Computed values

- rock-salt europous oxide: LDA Eu spin magnetic moment ms 6.46 μ_B; vs observed: ordered moment 6.9 μB (rock salt, for Eu)